C30H30N8O6 (P-1, #2) by r²SCAN+rVV10 => nearest neighbours (H–N) 1.02 Å, nearest neighbours (H–O) 1.04 Å, nearest neighbours (C–H) 1.08 Å, nearest neighbours (C–O) 1.22 Å, nearest neighbours (C–N) 1.29 Å, nearest neighbours (C–C) 1.38 Å
Cs3NaTi2Cl9 (C2/m) by r²SCAN+U+rVV10 => nearest neighbours (Ti–Cl) 2.44 Å, nearest neighbours (Na–Cl) 2.71 Å, nearest neighbours (Cs–Cl) 3.56 Å